Simulation summary

With r²SCAN, we obtain for Zr₂SnSiTe₂ (space group P-4m2, #115) an average partial charge on zirconium by Bader partitioning of 1.55 e, an average partial charge on tin by Bader partitioning of -0.37 e, an average partial charge on silicon by Bader partitioning of -0.81 e and an average partial charge on tellurium by Bader partitioning of -0.96 e.

With r²SCAN, we obtain for Ag3HfF8 (space group Pm-3m) an average partial charge on silver by Bader partitioning of 1.02 e, an average partial charge on hafnium by Bader partitioning of 2.94 e and an average partial charge on fluorine by Bader partitioning of -0.75 e.

With r²SCAN, we obtain for Hf₂CuSi (hafnium copper silicide) (space group P2₁/m, #11) an average partial charge on hafnium by Bader partitioning of 1.47 e, an average partial charge on copper by Bader partitioning of -1.44 e and an average partial charge on silicon by Bader partitioning of -1.51 e.

Calculations on CaPtGe (calcium platinum germanide) (space group Imm2, #44) with r²SCAN yield an average partial charge on calcium by Bader partitioning of 1.41 e, an average partial charge on platinum by Bader partitioning of -1.24 e and an average partial charge on germanium by Bader partitioning of -0.16 e.

Calculations on the Pd-Sn-Bi compound Pd₆SnBi₂ (space group I4mm, #107) with r²SCAN yield an average partial charge on palladium by Bader partitioning of -0.30 e, an average partial charge on tin by Bader partitioning of 0.86 e and an average partial charge on bismuth by Bader partitioning of 0.46 e.

With r2SCAN+rVV10, we obtain for C₂H₈N₄O₃ (space group P2₁/c, #14) an average partial charge on carbon by Bader partitioning of 2.01 e, an average partial charge on hydrogen by Bader partitioning of 0.54 e, an average partial charge on oxygen by Bader partitioning of -1.29 e and an average partial charge on nitrogen by Bader partitioning of -1.12 e.

With r²SCAN, we obtain for CaY2AlN (space group P4/mmm) an average partial charge on calcium by Bader partitioning of 1.30 e, an average partial charge on yttrium by Bader partitioning of 1.56 e, an average partial charge on aluminum by Bader partitioning of -2.39 e and an average partial charge on nitrogen by Bader partitioning of -2.03 e.

With r2SCAN+rVV10, we obtain for CuGaICl₃ (space group P1, #1) an average partial charge on copper by Bader partitioning of 0.59 e, an average partial charge on gallium by Bader partitioning of 1.47 e, an average partial charge on iodine by Bader partitioning of -0.30 e and an average partial charge on chlorine by Bader partitioning of -0.59 e.